DFT results

TASK run on HgZnCd2SSe3 (Cm) finished: electron effective mass = 0.14 m_e
r2SCAN meta-GGA run on TeSeO6 (R-3), +1.2% uniaxial strain along [0001] finished: lowest optical phonon at the zone centre (negative if imaginary) = 229.8 cm⁻¹, mean electronic relative permittivity = 5.432, long-wavelength refractive index (mean over directions) = 2.331
r2SCAN+D3(BJ) run on rock-salt MgSe (Fm-3m) finished: mean electronic relative permittivity = 5.758, long-wavelength refractive index (mean over directions) = 2.400, birefringence (extraordinary less ordinary index) = 0.000 [experiment: electronic permittivity 5.95 (rock-salt), refractive index 2.44 (rock salt, at 589 nm)]
HSE06 hybrid DFT run on monoclinic SnRbCsBrCl3I2 (C2, monoclinic) finished: calculated band gap = 2.48 eV
DFT (PBEsol) run on tetragonal AlCu2Sc3 (P4/mmm, tetragonal) finished: elastic constant C33 = 123.0 GPa, elastic constant C44 = 66.33 GPa, Drude plasma energy (mean over directions) = 3.817 eV, Drude plasma energy (in the basal plane) = 4.103 eV, Drude plasma energy (along c) = 3.169 eV, resistivity times mean free path, ρλ (mean over directions) = 13.58 10⁻¹⁶ Ω m²
BEEF-vdW run on MgCdZn2 (Cmmm) (remark: doubtful) finished: mean Fermi velocity = 11.13 10⁵ m/s
r2SCAN meta-GGA run on TiTaW6 (Amm2) finished: density of states within about 0.2 eV of the Fermi level = 0.621 states/eV per atom
PET-OMAD-S (machine-learned potential) run on trigonal HfTi4ZrN6 (P3m1, trigonal) finished: volume = 10.1 Å³/atom
r2SCAN meta-GGA run on monoclinic FeReMn2B4 (Pm, monoclinic) finished: formation energy = -0.38 eV/atom
r2SCAN meta-GGA run on tetragonal AuCrHf2C (P4/mmm, tetragonal), pressurized to 4 GPa finished: density of states within about 0.2 eV of the Fermi level = 0.558 states/eV per atom
PET-MAD-S 1.6 (machine-learned potential) run on Cd5PbSSe5 (R3), on the lattice of Cd5HgSSe5 (remark: doubtful: a control may not isolate what it is meant to, or may not be quite as described) finished: lowest optical phonon at the zone centre (negative if imaginary) = 22.15 cm⁻¹
GFN1-xTB (tight binding) run on trigonal Sn3Ge8Pb (P3m1, trigonal) finished: volume = 27.5 Å³/atom
SCAN+rVV10 run on tetragonal AgCo2Sc (P4/mmm, tetragonal) (remark: doubtful: it relaxed to a cell whose proportions differ from the given one's by over 8%) finished: calculated band gap = 0.00 eV
DFT (PBEsol) run on tetragonal ZnPtV4 (P4/mmm, tetragonal) finished: density of states within about 0.2 eV of the Fermi level = 1.026 states/eV per atom, elastic constant C11 = 376.5 GPa, elastic constant C12 = 113.0 GPa, elastic constant C13 = 128.6 GPa, elastic constant C33 = 305.5 GPa, elastic constant C44 = 68.04 GPa
DFT-LDA run on rhombohedral vanadium(IV) sulfide (R3m, rhombohedral), uniaxially strained by -2.4% along [1-100] finished: density of states within about 0.2 eV of the Fermi level = 0.990 states/eV per atom, mean Fermi velocity = 2.007 10⁵ m/s, largest spin moment on one atom = 0.000 μB
PET-OMat-S (machine-learned potential) run on tetragonal SnTaTiHf (P4mm, tetragonal) finished: shear modulus (Hill average) = 47.21 GPa, Young's modulus (Hill average) = 125.8 GPa, elastic constant C11 = 155.8 GPa, elastic constant C12 = 122.6 GPa, elastic constant C13 = 98.65 GPa, elastic constant C33 = 177.6 GPa
r2SCAN meta-GGA run on orthorhombic GaCu2Sr2 (Immm, orthorhombic) finished: density of states within about 0.2 eV of the Fermi level = 0.557 states/eV per atom, Drude plasma energy (mean over directions) = 4.030 eV, resistivity times mean free path, ρλ (mean over directions) = 17.09 10⁻¹⁶ Ω m²
MS-PBEl run on AlGeO3 (P-31m) finished: hole mass (harmonic mean over directions) = 0.673 m_e
WC run on tetragonal AgMgBa (I4/mmm, tetragonal) finished: formation energy = -0.23 eV/atom
SG4 run on tetragonal PdMgSrSi2 (I-4m2, tetragonal) finished: formation energy = -0.59 eV/atom
MACE-MPA-0 (machine-learned potential) run on tetragonal Al2InZr (I-4m2, tetragonal) finished: elastic constant C44 = 69.44 GPa, Poisson's ratio (Hill average) = 0.202, longitudinal speed of sound in a polycrystal = 5.820 km/s, transverse speed of sound in a polycrystal = 3.558 km/s, elastic Debye temperature = 439.0 K
r2SCAN-L run on VW3CN3 (Pmm2) finished: density of states within about 0.2 eV of the Fermi level = 0.444 states/eV per atom
SevenNet-l3i5 (machine-learned potential) run on monoclinic ordered GeS0.5Te0.5 (Cm, monoclinic), (100) plane strained biaxially by +0.5% (remark: doubtful: it relaxed to a cell whose proportions differ from the given one's by over 8%) finished: lowest optical phonon at the zone centre (negative if imaginary) = 55.28 cm⁻¹
PET-MAD-S 1.6 (machine-learned potential) run on trigonal CdLiRbS2 (P3m1, trigonal) (remark: without LO-TO splitting) finished: highest zone-center phonon = 319 cm-1
DFT-LDA run on rhombohedral In5NP2As2 (R3m, rhombohedral), pressurized to 4 GPa finished: volume = 22.7 Å³/atom
DFT (PBEsol) run on rhombohedral CsClF6 (R-3, rhombohedral), (0001) plane strained biaxially by -1.6% finished: volume = 17.2 Å³/atom
r2SCAN+rVV10 run on rhombohedral PdZnLa2O6 (R-3, rhombohedral) finished: hole mass (harmonic mean over directions) = 2.355 m_e
MACE-MPA-0+D3(BJ) (machine-learned potential) run on TiClI3 (P63mc), at 1.5 GPa (remark: without LO-TO splitting) finished: highest zone-center phonon = 449 cm-1
r2SCAN meta-GGA run on tetragonal Zn3AuPt2 (P4/mmm, tetragonal), pressurized to 3 GPa (remark: without LO-TO splitting) finished: highest zone-center phonon = 215 cm-1
LDA (VWN) run on tetragonal In2Rh (P4/mmm, tetragonal), at the lattice parameters of CoIn2 finished: density of states within about 0.2 eV of the Fermi level = 0.440 states/eV per atom, mean Fermi velocity = 7.960 10⁵ m/s
HSE06 hybrid DFT run on tetragonal plumbic oxide (I4_1/amd, tetragonal), (100) plane strained biaxially by -3% finished: calculated band gap = 1.01 eV [experiment: unstrained PbO2 (β, P42/mnm): optical gap 1.7 eV]
r2SCAN+D3(BJ) run on rhombohedral TlBa2IO6 (R-3, rhombohedral) finished: hole mass (harmonic mean over directions) = 1.074 m_e